Computed values

Compound; System; Method; Remark; Minimum eigenvalue of the elastic dipole tensor P(q = -1), electron chemical potential at the VBM (positive for a defect that expands the host) [eV]; Elastic dipole P_mid (intermediate eigenvalue, positive for outward expansion of the crystal), charge -1, E_F = VBM [eV]; Largest principal value of the elastic dipole tensor in charge state -1 with the Fermi level at the VBM (positive for lattice expansion) [eV]
low quartz (SiO2); As-Mg pair (As_Si–Mg_Si), in its lowest form at each charge; HSEsol; not checked against measurements; -1.2; 1.2; 7.0